Formula	Space group	Functional	net spin moment [μB per atom]
monoclinic Bi4Sb3S	#6	r2SCAN+rVV10	0.00